Simulation summary

Hf8Mo (space group I4/mmm, #139), lattice parameters set to Ta8Mo values by PBEsol => DOS within ~0.2 eV of EF 1.226 states/eV per atom, c11 146.2 GPa, c12 249.3 GPa, c13 184.2 GPa, c33 223.9 GPa, c44 67.73 GPa
HfVPd10 (space group C2/m, #12) by PBEsol => net magnetization 0.06 Bohr magnetons per atom
Pb4S2SeTe (space group I-42m, #121) by HSEsol => computed minimum vertical band gap 0.976 eV, reciprocal of the direction-averaged inverse hole effective mass 0.532 m₀
La2Pt8NiPd (space group P63/mmc) by HSE06 (remark: doubtful: it includes the strain energy of another functional's geometry) => relative energy vs. P-6m2 ordering -0.062 meV atom⁻¹
Mg2Mn2S3Se (space group R-3m, #166) by PBEsol (remark: not the ground state) => DOS within ~0.2 eV of EF 0.348 states/eV per atom, spin polarization near the Fermi level 36.74 %, largest local spin magnetic moment μ_spin 4.155 μ_B
C22H12S2 (space group P21), +3% shear strain between [010] and [100] by B3PW91 (remark: doubtful: the cells may differ in a second way, such as a distortion that only some of them made, so their differences needn't come from the stated change) => computed band gap 2.43 eV
Ti2WSn (space group Cmcm), +2.25% shear strain between [010] and [001] by r²SCAN => DOS within ~0.2 eV of EF 0.342 states/eV per atom, E_strain 1.712 meV atom⁻¹, τ_shear 1.376 GPa
ZrNbSe2Te2 (space group P-3m1), on the lattice of ZrTiSe2Te2 by rev-vdW-DF2 => c33 59.72 GPa, c44 24.69 GPa, isotropic Poisson ratio (VRH) 0.214
In4Al3As4P3 (space group R3m, #160) by SCAN => computed minimum vertical band gap 0.784 eV
LaAu2CdGa2 (space group P-3m1) by SCAN => DOS within ~0.2 eV of EF 0.457 states/eV per atom
NbMoCu3Al3 (space group Pmm2, #25) by r²SCAN => density 6.723 g cm⁻³, ⟨dNN⟩ 2.624 Å, unit cell dimension a 3.800 Å, b lattice parameter 3.905 Å, lattice parameter c 7.664 Å, average Cu-site bond length (14 nearest neighbors) 2.844 Å
Mo4AuGeC2 (space group P-6m2, #187) by MACE-MPA-0 (machine-learned potential) => c44 74.54 GPa, isotropic Poisson ratio (VRH) 0.337, polycrystalline longitudinal elastic wave velocity vl 5.125 km/s, isotropic aggregate VS 2.542 km/s, Debye characteristic temperature from elastic data 358.5 K
Ag2HfSO6 (space group Fm-3m, #225), under 7.5 GPa by PBEsol (remark: doubtful) => reciprocal of the direction-averaged inverse hole effective mass 3.024 m₀
Al2SSe2 (space group I41md, #109), uniaxial strain ∥ [110]: -3.6% by PBEsol => electron effective mass 0.38 m₀
POBr3 (space group Pmn21, #31) by DD-PBE0 => computed minimum vertical band gap 6.755 eV
Hf2ZrSnS8 (space group P2/m, #10) by r2SCAN+D3(BJ) => density 5.021 g cm⁻³, ⟨dNN⟩ 2.543 Å
Cu2NiAl3 (space group P4/mmm) by r²SCAN => V/N 12.4 Å^3/atom
SnCN2 (space group P63/mmc, #194) by r²SCAN => DOS within ~0.2 eV of EF 0.038 states/eV per atom
Ti3Pt2NiSi3 (space group Imm2, #44) by PET-OMat-S (machine-learned potential) => enthalpy of formation -0.87 eV/atom
CrS2 (space group I-42d, #122) by LDA => V/N 18.7 Å^3/atom
Pt3AuPd2Cu6 (space group I4mm, #107), biaxially strained by -1.5% in the (100) plane by PET-OMat-S (machine-learned potential) => V/N 13.7 Å^3/atom
Y6As2Sb3Bi (space group C2/m, #12), biaxially strained by -1% in the (001) plane by r²SCAN => DOS within ~0.4 eV of EF 0.117 states/eV per atom, E_strain 2.392 meV atom⁻¹, avg. in-plane stress (+ = tension) -1.322 GPa
VNi5Cu2 (space group I4/mmm, #139) by HSE06 => computed band gap 0.00 eV
C2F6Se (space group P21/m, #11), under 1.5 GPa by r2SCAN0 => computed minimum vertical band gap 5.395 eV